According to DFT-r2SCAN, CoCu₂Al₂ (space group No. 139) has an atomic volume of 13 Å3/atom.

At the DFT-PBEsol level, CaMg₂Y₃ (space group No. 123) shows an atomic volume of 29 Å3/atom.